CdF2(111), top Cd atom (originally bonded to 7 F) carrying 1 I (the surface has 1 F fewer), 1.50 nm² cell by r2SCAN+rVV10 => q_Bader(Cd) 1.42 e, Δz(Cd), outward positive 0.03 Å, shortest Cd–surface bond length 2.27 Å, number of remaining Cd–surface bonds 6